First-principles data

| Formula | System | Method | Result |
|---|---|---|---|
| gaseous HfCl3(acac) | acac: acetylacetonato | PBE0-D3(BJ) | shortest Hf-Cl distance (centre to ligand) 2.334 Å; longest Hf-Cl distance (centre to ligand) 2.358 Å; shortest Hf-O distance (centre to ligand) 2.047 Å; longest Hf-O distance (centre to ligand) 2.115 Å; intrinsic atomic orbital charge on the central Hf 1.37 e; Bader charge on the central Hf 2.57 e |
| gaseous HfCl4(PH3) | - | PBE0-D3(BJ) | shortest Hf-Cl distance (centre to ligand) 2.324 Å; longest Hf-Cl distance (centre to ligand) 2.336 Å; Hf-P distance (centre to ligand) 2.849 Å; intrinsic atomic orbital charge on the central Hf 1.15 e; Bader charge on the central Hf 2.43 e |
| gaseous HfCl4(C2H4)⁻ | doublet, anion of: tetrachloro(ethylene)hafnium | ωB97X-D3(BJ) | shortest Hf-Cl distance (center to ligand) 2.413 Å; longest Hf-Cl distance (center to ligand) 2.446 Å; Hf-C distance (center to ligand) 2.398 Å; smallest C2H4-Hf-Cl angle 86 degrees; largest C2H4-Hf-Cl angle 121 degrees; smallest Cl-Hf-Cl angle 92 degrees |
| gaseous [HfCl4]2 | - | PBE0-D3(BJ) | shortest Hf-Cl distance (centre to ligand) 2.303 Å; longest Hf-Cl distance (centre to ligand) 2.670 Å; intrinsic atomic orbital charge on the central Hf 1.19 e; Bader charge on the central Hf 2.45 e; distance between the two central atoms 4.024 Å |
| gaseous HfCl4(SMe2)⁺ | doublet, cation of: tetrachloro(dimethyl sulfide)hafnium | ωB97X-D3(BJ) | shortest Hf-Cl distance (center to ligand) 2.288 Å; longest Hf-Cl distance (center to ligand) 2.368 Å; Hf-S distance 3.632 Å; smallest Cl-Hf-Cl angle 104 degrees; largest Cl-Hf-Cl angle 113 degrees; smallest Cl-Hf-S angle 54 degrees |
| gaseous HfCl3(NHtBu) | name: (tert-butylamido)trichlorohafnium | ωB97X-D3(BJ) | shortest Hf-Cl distance (center to ligand) 2.332 Å; longest Hf-Cl distance (center to ligand) 2.349 Å; Hf-N distance 1.990 Å; Cl-Hf-Cl angle 110 degrees; smallest Cl-Hf-N angle 104 degrees; largest Cl-Hf-N angle 111 degrees |
| gaseous HfCl4(AsH3) | - | PBE0-D3(BJ) | shortest Hf-Cl distance (centre to ligand) 2.318 Å; longest Hf-Cl distance (centre to ligand) 2.332 Å; Hf-As distance (centre to ligand) 2.972 Å; intrinsic atomic orbital charge on the central Hf 1.15 e; Bader charge on the central Hf 2.42 e |
| gaseous HfCl3(StBu) | - | PBE0-D3(BJ) | shortest Hf-Cl distance (centre to ligand) 2.306 Å; longest Hf-Cl distance (centre to ligand) 2.320 Å; Hf-S distance (centre to ligand) 2.375 Å; intrinsic atomic orbital charge on the central Hf 1.16 e; Bader charge on the central Hf 2.35 e |
| gaseous HfCl4(thf)⁻ | doublet, anion of: tetrachloro(tetrahydrofuran)hafnium | ωB97X-D3(BJ) | shortest Hf-Cl distance (center to ligand) 2.420 Å; longest Hf-Cl distance (center to ligand) 2.475 Å; Hf-O distance 2.361 Å; smallest Cl-Hf-Cl angle 93 degrees; largest Cl-Hf-Cl angle 149 degrees; smallest Cl-Hf-O angle 78 degrees |
| gaseous HfCl4(NCMe) | name: (acetonitrile)tetrachlorohafnium | ωB97X-D3(BJ) | shortest Hf-Cl distance (center to ligand) 2.339 Å; longest Hf-Cl distance (center to ligand) 2.350 Å; Hf-N distance 2.381 Å; smallest Cl-Hf-Cl angle 98 degrees; largest Cl-Hf-Cl angle 118 degrees; smallest Cl-Hf-N angle 82 degrees |
| gaseous HfCl4(NH3)⁺ | doublet, cation of: amminetetrachlorohafnium | ωB97X-D3(BJ) | shortest Hf-Cl distance (center to ligand) 2.284 Å; longest Hf-Cl distance (center to ligand) 2.459 Å; Hf-N distance 2.293 Å; smallest Cl-Hf-Cl angle 63 degrees; largest Cl-Hf-Cl angle 123 degrees; smallest Cl-Hf-N angle 83 degrees |
| gaseous HfCl4⁺ | doublet, cation of: hafnium tetrachloride | ωB97X-D3(BJ) | shortest Hf-Cl distance (center to ligand) 2.267 Å; longest Hf-Cl distance (center to ligand) 2.397 Å; smallest Cl-Hf-Cl angle 68 degrees; largest Cl-Hf-Cl angle 116 degrees |